amorphous In-Ga-Zn oxide (In:Ga:Zn = 3:1:1), Ga atom (bonded to 4 O; 3.59 Å from the defect) at an O vacancy holding one H (charge -1; as H on metal; the missing O was bonded to 2 In and 2 Zn; nearest metals Zn at 2.0 Å, In at 2.3 Å, In at 2.4 Å, Ga at 2.5 Å and Zn at 2.6 Å)
functional: LAK on r²SCAN geometries
remark: such values missed their lab check; a learned potential made the glass; it may ionize in a larger cell; metals trap two of the electrons, and in HSE06 such forms are almost never as stable as charge +1
⁷¹Ga quadrupole coupling constant (C_Q): -13.2 MHz

a-In–Ga–Zn–O with cation ratio In:Ga:Zn = 3:1:2, In atom (bonded to 6 O at 2.14 to 2.27 Å), pristine structure from quench run 1
functional: r²SCAN with semicore states
remark: such values missed their lab check, which had only other elements; a learned potential made the glass
QCC C_Q for In-115: 124 MHz

gaseous Sb(iPr)Cl2, name: dichloro(isopropyl)antimony
functional: ωB97X-D3(BJ)
ZPVE: 2.628 eV

NiSi2 (space group Fm-3m), free-standing 0.43 nm diameter [100] nanowire, 6 atoms per repeat, as Ni2Si4
functional: DFT-r2SCAN
remark: this method missed its lab check on elements' work functions; partly reconstructed from the ideal cut; counted from a Fermi level inside its gap
workfunction ϕ: 4.34 eV

dissociation of adsorbed Ta(CH3OH)(CH3O)2(NH) to adsorbed Ta(CH3O)2(NH) and CH3OH on N-terminated ε-TaN(10-11)
functional: optB88-vdW//rev-vdW-DF2
remark: this method puts whole depositions too far uphill
energy change of the surface reaction, each species adsorbed on its own: -0.72 eV

hydrogenated amorphous silicon carbide (a-SiC:H, 42 at.% H, Si40C44H60 cell), reaction Si-C + NH3 → Si-NH2 + H-C of one molecule with one Si-C bond, at one 1.91 Å bond picked for a low transition state and for a low product, with the attacked Si bonded to 1 H and 3 C, and the leaving C to 1 H and 3 Si at angles of 101°, 103° and 131° to the bond
functional: PBE0-D3(BJ) on r²SCAN+rVV10 geometries
remark: barely checked against measurements; the glass is a bond-switching model; probably about 0.2 eV too low, to judge by coupled cluster on molecules
relative TS energy ΔETS (w.r.t. the gas-phase reactant and guest-free glass): 1.02 eV
barrier to reaction from the molecule's energetically most favourable state beside the bond: 1.01 eV

cubic In2O3, Mn(In) defect, charge +1, spin 3/2, on the In site with 6 O at a mean 2.18 Å, about S6 symmetry, nucleus: O with 4 In at 2.12 to 2.24 Å, 4.06 Å from the atom with the most spin, mean of 6 alike
functional: DD-PBE0 on HSE06 geometries
¹⁷O isotropic hyperfine coupling constant: -1.03 MHz
¹⁷O dipolar hyperfine coupling T (A∥ = a_iso + 2T): -0.28 MHz
CQ(¹⁷O): -1.36 MHz
Voronoi atomic spin population ρ: 0.005 electrons

a-HfO2 on a-InGaZnO4, Hf atom (bonded to 5 O at 1.96 to 2.12 Å; 2.9 Å from the defect's centre; 2.2 Å into the amorphous HfO2 from the interface) at an O vacancy with added H (charge +3; 0.2 Å into the amorphous InGaZnO4 from the interface) in a stack
functional: r²SCAN ΔSCF on HSE06 geometries
remark: atoms' shifts narrowly missed their lab check; one small model of the interface; includes a wider rearrangement of the stack; atoms move off their sites; the passivant doesn't stay bonded at the defect; the frozen core made Hf's shifts 21% too large in test molecules
Hf 4f binding energy shift with respect to the same atom without the defect: 0.17 eV

amorphous ternary oxide containing indium and zinc in a mole ratio of 1 to 1, In atom (bonded to 6 O; 2.62 Å from the defect) at interstitial H (charge -1; as a hydroxyl; nearest metals Zn at 2.3 Å, In at 2.5 Å, In at 2.6 Å, In at 2.8 Å and In at 2.8 Å)
functional: DFT-r2SCAN
remark: such values missed their lab check, which had only other elements; a learned potential made the glass; metals trap two of the electrons, and in HSE06 such forms are almost never as stable as charge +1; includes a lasting rearrangement of the glass
QCC C_Q for In-115: -195 MHz
EFG tensor asymmetry: 0.39

polar Pca2₁ Hf0.5Zr0.5O2 containing Sc on 18.8% of cation sites together with compensating O-site vacancies on 4.69% of O sites, 0 GPa, Hf13Zr13Sc6O61 quasirandom supercell, single configuration, single domain, 1-axis on the long axis, 3-axis on the polarization vector as defined from cubic fluorite
functional: DFT-HSE06
remark: not checked against measurements; the polar phase is strongly distorted; a more distorted form of the stress-free polar phase is lower
elastic stiffness constant C44: 58 GPa
elastic stiffness constant C55: 43 GPa
elastic stiffness constant C66: 77 GPa

B20 CoSi (space group P213)
functional: TASK
remark: not checked against measurements
AFS (sum of spin-up and spin-down): 2.68 Å⁻²
vF (Fermi-surface average): 1.90 ×10⁵ m/s
N(EF): 0.133 states/(eV atom)

bare tungsten(110), reaction [C2H3O2]* + Mo(NtBu)2(NMe2)2 → NMe2* + [C2H3O2]Mo(NtBu)2(NMe2)* (Mo(NtBu)2(NMe2)2 = bis(tert-butylimido)bis(dimethylamido)molybdenum) at a full inhibitor layer of acetic acid (bound by AcOH → C2H3O2* + ½ H2; 7.4 per nm²), less one molecule per cell,, supercell area of 1.48 nm²
functional: rev-vdW-DF2//r²SCAN+rVV10
remark: not checked against measurements; from a constrained structure, not a true saddle
TS energy relative to separated reactants: 4.76 eV
surface reaction barrier starting from the adsorbed state: 5.26 eV

Al3Nb (space group I4/mmm), randomly distributed O interstitials, D0₂₂ structure, 6.2 defects per 100 lattice sites
functional: DFT-PBEsol
crystal density: 4.58 g cm⁻³
volume change relative to the perfect crystal with the same number of lattice sites (uncertainty at least 0.5 percentage points): 2.8 %

HCl on the Mo/Si-terminated (110) surface of tetragonal MoSi2
functional: detailed balance with unit sticking on r²SCAN+rVV10//rev-vdW-DF2
remark: the same calculation in rev-vdW-DF2 missed its lab check on binding energies; some starts fell apart, so it may be short-lived
desorption rate constant at 200 °C, log10(k/s⁻¹): 9.1
desorption rate constant at 300 °C, log10(k/s⁻¹): 10.0
desorption rate constant at 400 °C, log10(k/s⁻¹): 10.6

amorphous Al2O3 with 7.2×10¹⁴ OH/cm², reaction [C2H5O]* + HfCl4 → Cl* + [C2H5O]HfCl3 at a full inhibitor layer of ethanol (bound by EtOH + OH* → C2H5O* + H2O; 5.4 per nm²), lateral cell area 1.11 nm², under 10 Pa of gas
functional: transition-state theory on ωB97M-V//r²SCAN+rVV10
remark: not checked against measurements; from a constrained structure, not a true saddle; one patch of a glass that a learned potential made; the slab has a lower form; with estimated vibrations
Arrhenius parameter Ea for the rate constant from the adsorbed state at 250 °C: 0.51 eV
log10 of the rate constant from the adsorbed state in s⁻¹ at 250 °C: 8.2
log10 of the probability of reaction per gas-surface collision at 250 °C: 0.0

Cu2Cd Laves phase (space group P63/mmc)
functional: r²SCAN with spin–orbit coupling
remark: not checked against measurements
AFS (sum of spin-up and spin-down): 32.1 Å⁻²
vF (Fermi-surface average): 9.45 ×10⁵ m/s
N(EF): 0.338 states/(eV atom)

OH-covered amorphous SiO2 (4.1 nm⁻²), etch step (*O)3SiF + H2O(g) → (*O)2SiF(OH) + *OH (H2O breaking the Si-O back bond), bonded neighbors of one Si in the initial state: F (1.58 Å), O (1.60 Å), O (1.61 Å), O (1.64 Å), lateral cell area 1.45 nm²
functional: transition-state theory on ωB97M-V//r²SCAN+rVV10
remark: r2SCAN+rVV10 missed its lab check on barriers; a higher saddle may lie on the way; one patch of a glass that a learned potential made; one site of one small amorphous model; the reference surface relaxed to a lower form; the surface is metastable, as it has a lower form
common logarithm of the reaction frequency per free site in s⁻¹ at 25 °C, gas supplied at 1 Torr: -11.7
common logarithm of the reaction frequency per free site in s⁻¹ at 250 °C, gas supplied at 1 Torr: -6.1
common logarithm of the reaction frequency per free site in s⁻¹ at 600 °C, gas supplied at 1 Torr: -3.1
lg(k/s⁻¹) at 25 °C, reactant already adsorbed: -10.4
lg(k/s⁻¹) at 250 °C, reactant already adsorbed: -0.8
lg(k/s⁻¹) at 600 °C, reactant already adsorbed: 4.2

clean GaN(10-10) with adsorbed HCl, coverage 1.01 per nm², reacted: split into Cl (on Ga) and H (on N), 1 Cl-H bond opened
functional: r²SCAN+rVV10
nonlocal dispersion component of E_ads: -0.13 eV

monoclinic ZrO2(-111), hydroxylated (4.5 bridging OH per nm²), reaction C4H12NOSi* + H2 → C4H13NOSi + H* at a full inhibitor layer of bis(dimethylamino)dimethylsilane (bound by SiMe2(NMe2)2 + H* → SiC4H12N* + C2H7N; 2.3 per nm²), lateral cell area 1.33 nm², under 10 Pa of gas
functional: transition-state theory on HSE06-D3(BJ)//r²SCAN+rVV10
remark: r2SCAN+rVV10 missed its lab check on layers' densities and losses; other bonds change too; with estimated vibrations
Arrhenius activation energy for desorption of the gaseous product at 250 °C: 1.31 eV
250 °C desorption rate constant of the gaseous product, as log10(k/s⁻¹): 8.6

amorphous InGaZnO4 generated with a cooling rate of 3 K/ps, O atom (bonded to 1 In, 1 Ga and 1 Zn; 2.77 Å from the defect) at an O vacancy holding one H (charge +1; as H on metal; the missing O was bonded to 2 In and 1 Zn; nearest metals Zn at 1.8 Å, In at 2.1 Å, In at 2.1 Å, Ga at 3.3 Å and Zn at 3.5 Å)
functional: HSE06 on r²SCAN geometries
remark: such values missed their lab check; a learned potential made the glass
¹⁷O C_Q: 4.59 MHz

(Mg, Si)-codoped w-GaN with Mg on 12.5% and Si on 12.5% of cation sites, relaxed lattice parameters and positions (zero stress), one Ga36Mg6Si6N48 SQS, no configurational averaging
functional: r²SCAN+rVV10
remark: not checked against measurements
longitudinal wave velocity along the c axis at constant electric displacement: 8.36 km s⁻¹

the reaction Co(CO)3(NO)(g) → Co(s) + C(s) + 2 CO2(g) + 1/2 N2(g)
functional: optB88-vdW//rev-vdW-DF2
remark: this method missed its lab check, putting depositions too far uphill
ΔE_rxn (electronic): -2.75 eV
ΔrG at 200 °C, pi = 1 bar for every gas: -3.40 eV
ΔrG at 300 °C, pi = 1 bar for every gas: -3.53 eV
ΔrG at 400 °C, pi = 1 bar for every gas: -3.66 eV

elementary step SiCl2(CH3)2* + * → SiCl(CH3)2* + Cl* on Ni(111)
functional: harmonic transition-state theory on optB88-vdW//rev-vdW-DF2
remark: the same calculation in rev-vdW-DF2 missed its lab check on barriers; further bonds break past the saddle
log₁₀ of the forward rate constant kf (s⁻¹) at 200 °C: 6.4
log₁₀ of the forward rate constant kf (s⁻¹) at 300 °C: 7.4
log₁₀ of the forward rate constant kf (s⁻¹) at 400 °C: 8.1
log10 of the reverse rate coefficient in s⁻¹ per surface site at 300 °C, for unit coverages of the reacting species: -1.1
log10 of the probability of reaction per surface impingement from the gas at 300 °C: -3.3

CoSi2 (space group Fm-3m), Al(Si) defect
functional: PBEsol + defect scattering theory
remark: not checked against measurements
Δρ0/c in the dilute limit: 1.10 μΩ cm per at.%